formula, symmetry, system, theory, result
D019 Ti₃Sn, -, "point defect As_Sn, site fraction 1/6", DFT (PBEsol), ΔE_sub -0.48 eV
Ga₈P₃As₅, #3, -, HSE06 hybrid DFT, theoretical maximum gap around the Fermi energy 1.857 eV; theoretical highest occupied to lowest unoccupied eigenvalue gap 1.857 eV